- (110) MgPtCuIn surface (F-43m), 11.2 Å film: r²SCAN+SOC electronic density of states near the Fermi level (within about 0.2 eV) 0.328 states/eV per atom
- (010) Ag3BiTe4 surface (Pmn21), 15.5 Å film: optB86b-vdW electronic density of states near the Fermi level (within about 0.2 eV) 0.545 states/eV per atom
- Sc6MnAs2 (P-62m): hybrid DFT (HSE06) electronic density of states near the Fermi level (within about 0.2 eV) 0.406 states/eV per atom
- (100) CaTaIr surface (P4/nmm), 11.1 Å film: DFT (r2SCAN) electronic density of states near the Fermi level (within about 0.2 eV) 0.846 states/eV per atom
- NiCu2Al (I4/mmm), (100) surface, 7.0 Å film: DFT (LDA) electronic density of states near the Fermi level (within about 0.2 eV) 0.448 states/eV per atom
- IrAu8 (I4/mmm), (110) surface, 12.2 Å film: hybrid DFT (HSE06) electronic density of states near the Fermi level (within about 0.2 eV) 0.347 states/eV per atom
- (110) TaAu5 surface (C2/m), 5.6 Å film: r²SCAN+D3(BJ)-ATM electronic density of states near the Fermi level (within about 0.2 eV) 0.394 states/eV per atom
- (001) Sn3TeSe3 surface (P21/m), 11.6 Å film: DFT-PBEsol (remark: doubtful) electronic density of states near the Fermi level (within about 0.2 eV) 0.493 states/eV per atom
- (110) TiW3 surface (Fm-3m), 8.9 Å film: DFT (r2SCAN) electronic density of states near the Fermi level (within about 0.2 eV) 0.877 states/eV per atom
- (110) Sc2RuZn2 surface (I4/mmm), 4.5 Å film: DFT (r2SCAN) (remark: doubtful) electronic density of states near the Fermi level (within about 0.2 eV) 0.676 states/eV per atom
- (110) MnPdGa2 surface (P4/mmm), 7.9 Å film: DFT-PBEsol electronic density of states near the Fermi level (within about 0.2 eV) 0.539 states/eV per atom, spin polarization near the Fermi level -15.83 %, highest spin magnetic moment among all atomic sites 3.017 Bohr magnetons
- Mg2LaZn2, (100)-oriented film, about 9 Å thick (on the ordered crystal's own axes), with Sc for the outermost La: DFT (r2SCAN) electronic density of states near the Fermi level (within about 0.2 eV) 0.668 states/eV per atom
- PtPd6Au2 (C2/m): DFT (LDA) electronic density of states near the Fermi level (within about 0.2 eV) 1.601 states/eV per atom
- (100) Au8ZnAl2 surface (P-1), 9.0 Å film: DFT (r2SCAN) (remark: doubtful: the cells may differ in a second way, such as a distortion that only some of them made, so their differences needn't come from the stated change) electronic density of states near the Fermi level (within about 0.2 eV) 0.272 states/eV per atom
- (100) BaRhIrSn2 surface (I-4m2), 4.4 Å film: DFT (LDA) electronic density of states near the Fermi level (within about 0.2 eV) 0.811 states/eV per atom
- (010) WIrO4 surface (Cmmm), 10.0 Å film: DFT (LDA) electronic density of states near the Fermi level (within about 0.2 eV) 0.387 states/eV per atom
- (110) MgSc2Hf surface (P4/mmm), 4.5 Å film: WC electronic density of states near the Fermi level (within about 0.2 eV) 1.331 states/eV per atom
- (101) Ba3Mg2 surface (P4/mmm), 4.2 Å film: DFT-PBEsol electronic density of states near the Fermi level (within about 0.2 eV) 1.961 states/eV per atom
- (10-10) La3IrSn3Ge2 surface (P-62m), 13.2 Å film: mBEEF (remark: doubtful: the cells may differ in a second way, such as a distortion that only some of them made, so their differences needn't come from the stated change) electronic density of states near the Fermi level (within about 0.2 eV) 0.417 states/eV per atom
- ZrTiSb2 (P21): MS-PBEl electronic density of states near the Fermi level (within about 0.2 eV) 0.477 states/eV per atom
- (100) TaCoNi surface (I4mm), 4.7 Å film: MVS (remark: doubtful) electronic density of states near the Fermi level (within about 0.2 eV) 0.823 states/eV per atom, spin polarization near the Fermi level -36.97 %, highest spin magnetic moment among all atomic sites 1.652 Bohr magnetons
- NiAs-type TiSe: r²SCAN+SOC electronic density of states near the Fermi level (within about 0.2 eV) 0.646 states/eV per atom, mean carrier speed at the Fermi energy 2.460 10⁵ m/s
- (10-10) Ca2Cu3Ga surface (P63/mmc), 9.2 Å film: DFT (r2SCAN) electronic density of states near the Fermi level (within about 0.2 eV) 0.469 states/eV per atom
- (100) Ir3Pt surface (I4/mmm), 5.8 Å film: vdW-DF2 electronic density of states near the Fermi level (within about 0.2 eV) 1.370 states/eV per atom